Crystal & Space group & Case & Method & Remark & Result \\
\hline
Mn2Fe2PdNi11 & Amm2 & (100) in-plane biaxial strain of +2% & SevenNet-l3i5 (machine-learned potential) & - & energy relative to the unstrained cell 4.832 meV/atom; mean in-plane stress, positive in tension 3.241 GPa \\
InGaAlSb3 & P3m1 & uniaxial strain ε = +2.25% along [1-100] & PBE & - & energy relative to the unstrained cell 3.082 meV/atom; uniaxial stress, positive in tension 1.410 GPa \\
Ga2TeSe & P3m1 & +0.8% uniaxial strain along [11-20] & PBE+D3(BJ) & - & energy relative to the unstrained cell 0.337 meV/atom; uniaxial stress, positive in tension 0.557 GPa \\
NaSbO2 & P4mm & -1% biaxial strain in the (110) plane & PBEsol & - & energy relative to the unstrained cell 1.437 meV/atom; mean in-plane stress, positive in tension -1.338 GPa \\
elemental silicon-XII & - & (0001) in-plane biaxial strain of +1% & PBEsol & - & energy relative to the unstrained cell 2.142 meV/atom; mean in-plane stress, positive in tension 1.977 GPa \\
titanium(IV) oxide & Fd-3m & (110) in-plane biaxial strain of -1.5% & PET-OMAD-S (machine-learned potential) & - & energy relative to the unstrained cell 3.092 meV/atom; mean in-plane stress, positive in tension -1.331 GPa \\
ZnGeCSe & I2_12_12_1 & (100) in-plane biaxial strain of +4.5% & PBEsol & - & energy relative to the unstrained cell 25.89 meV/atom; mean in-plane stress, positive in tension 5.491 GPa \\
ordered InSe0.5S0.5 & - & isolated sheet, isotropic in-plane strain of -1% & SevenNet-0 (machine-learned potential) & - & energy relative to the unstrained cell 1.559 meV/atom; mean in-plane stress, positive in tension -0.746 N/m \\
Ba3Ru2O7 & I4/mmm & uniaxial strain ε = -2% along [001] & MACE-MPA-0 (machine-learned potential) & - & energy relative to the unstrained cell 2.417 meV/atom; uniaxial stress, positive in tension -2.632 GPa \\
HfZrMo4N6 & P312 & (0001) in-plane biaxial strain of +0.5% & PET-OMAD-S (machine-learned potential) & - & energy relative to the unstrained cell 0.855 meV/atom; mean in-plane stress, positive in tension 2.600 GPa \\
Sr2TiRuO6 & P4/mmm & (001) in-plane biaxial strain of -0.75% & SevenNet-0 (machine-learned potential) & - & energy relative to the unstrained cell 1.205 meV/atom; mean in-plane stress, positive in tension -2.114 GPa \\
Al3AsSb2 & P3m1 & (11-20) in-plane biaxial strain of -3% & r²SCAN & doubtful: it includes the strain energy of another functional's geometry & energy relative to the unstrained cell 8.861 meV/atom \\